DFT results

According to PET-MAD corrected by r2SCAN, by classical dynamics, CaRu2C2 (space group Fddd) (temperature: 1600) has an average linear CTE (300–1600 K, MD with a DFT-corrected MLIP) of 8.7 ppm/°C.